Simulation summary

bare rutile GeO2(110), ordered monolayer of the phosphonic acid C6H7O3P (R-PO(OH)2 → RPO3H* + H*, R = phenyl, H* on a surface anion), 2.8 molecules per nm², 1 per cell; rev-vdW-DF2 (remark: this kind of calculation missed its lab check; sensitive to the slab's thickness; such tilts were far too large); tilt of the tails from the surface normal: 37 degrees